Relaxed structures from a DFT study of the gas-phase ligand exchange SiH(N(CH3)2)3 + Zn(C2H5)2 → SiH(CH2CH3)(N(CH3)2)2 + Zn(N(CH3)2)(C2H5)

They can include metastable forms and fragments. Learned potentials proposed many of the starting structures.

A free molecule (6 C, 18 H, 2 N and 1 Si atoms, singlet), relaxed in ωB97X-D3(BJ):
27
pbc="F F F"
C -1.178 -0.465 -2.6
H -1.219 -0.212 -3.672
H -2.205 -0.706 -2.279
H -0.584 -1.388 -2.498
C -0.583 0.671 -1.758
H -1.159 1.6 -1.91
H 0.45 0.888 -2.084
Si -0.582 0.206 0.058
H -2.005 0.033 0.489
N 0.292 1.394 0.941
C 0.517 2.752 0.491
H 1.551 3.074 0.716
H 0.373 2.834 -0.595
H -0.167 3.475 0.98
C 0.515 1.216 2.363
H 0.348 0.165 2.642
H -0.16 1.848 2.974
H 1.555 1.477 2.636
N 0.124 -1.329 0.38
C 1.54 -1.544 0.168
H 1.987 -2.112 1.006
H 2.063 -0.577 0.105
H 1.745 -2.11 -0.763
C -0.644 -2.546 0.52
H -0.282 -3.148 1.375
H -1.704 -2.31 0.698
H -0.587 -3.187 -0.383

The reactants' complex (10 C, 29 H, 3 N, 1 Si and 1 Zn atoms, singlet), relaxed in ωB97X-D3(BJ):
44
pbc="F F F"
C -2.108 -0.767 1.779
H -1.359 -0.898 2.57
H -2.446 -1.77 1.468
H -2.979 -0.229 2.198
N -1.527 -0.054 0.646
C -2.482 0.143 -0.441
H -2.028 0.729 -1.251
H -2.791 -0.827 -0.863
H -3.388 0.676 -0.098
Si -0.212 1.059 0.887
H 0.309 0.771 2.245
N 1.089 0.72 -0.205
C 1.058 1.188 -1.585
H 0.028 1.404 -1.897
H 1.461 0.419 -2.265
H 1.654 2.11 -1.716
C 2.445 0.504 0.285
H 2.425 0.136 1.319
H 3.046 1.433 0.25
H 2.959 -0.254 -0.331
N -0.771 2.655 0.623
C 0.144 3.749 0.359
H 1.142 3.366 0.104
H 0.254 4.411 1.239
H -0.207 4.371 -0.486
C -2.072 3.094 1.09
H -2.693 2.233 1.373
H -2.611 3.658 0.307
H -1.987 3.751 1.977
Zn 0.14 -1.6 -0.241
C -0.365 -1.861 -2.147
H -0.693 -0.919 -2.622
H -1.252 -2.523 -2.184
C 0.757 -2.493 -2.987
H 1.662 -1.86 -3.01
H 1.074 -3.467 -2.574
H 0.468 -2.671 -4.04
C 0.889 -2.377 1.436
H 0.121 -3.05 1.863
H 1.054 -1.606 2.211
C 2.184 -3.178 1.227
H 2.046 -3.988 0.491
H 2.56 -3.649 2.154
H 3.002 -2.545 0.84
